When hexagonal InGaS2 (space group P6_3mc) (using the InGaSe2 cell parameters) is calculated with GW (G0W0@PBE), the calculated direct band gap is 1.241 eV.
We ran r²SCAN on niningerite (MgS) (applied [001]–[110] shear of +1.8%) and found that its calculated direct band gap is 4.550 eV.